Calculated properties

Compound, Symmetry, Case, Method, WF [eV]
Ac3Ni4Rh2B6C3, I4/mmm, "(112) facet, nonmagnetic calculation", PBEsol, 3.33
TaZnGa2, Cmmm, (110) surface, PBEsol, 4.27
MgPt3, Pm-3m, (221) facet, r2SCAN, 4.66
TiTa6Fe6, R-3m, (11-20) surface, r2SCAN, 4.20
TaCoSi, Pnma, "(012) surface, no spin", PBEsol, 4.44
Rh2TiIn, I4/mmm, (112) surface, r2SCAN, 4.44
Lu4ZrN4, C2/m, (001) facet, r2SCAN, 3.29
RuOsP, Pnma, (001) surface, r2SCAN, 4.81
Ba2RhO4, I4/mmm, (001) surface, r2SCAN, 2.60
Cu12Si, Im-3, (111) surface, r2SCAN, 4.59
NiRh2Pt2, I4/mmm, (001) facet, r2SCAN, 4.31
CaTi6C3O6, P-31m, (2-1-12) facet, r2SCAN, 3.50
SrHf2ZrN4, R-3m, (01-18) facet, r2SCAN, 1.91
Zr26N27, Fm-3m, (100) facet, r2SCAN, 2.13
Cu5MnSe4, Imma, (011) facet, r2SCAN, 5.27
Sc4WRu5, P4/m, (501) facet, r2SCAN, 3.61
Pb2Ru2O7 pyrochlore, -, (211) facet, r2SCAN, 5.18
RbHf5Ti2N8, P-6m2, (0001) facet, r2SCAN, 2.20
YCuSb, P63/mmc, (10-14) facet, r2SCAN, 3.66
Co2TiGa, Fm-3m, (210) surface, r2SCAN, 4.12
VIr2Pt6, P-31m, (2-1-11) facet, r2SCAN, 5.46
Pd2Cd2Al, I4/mmm, (001) facet, r2SCAN, 4.01
TiNbMoN3, R3c, (11-20) surface, r2SCAN, 3.97
Sn3Te, P4/mmm, (210) facet, r2SCAN+rVV10, 4.17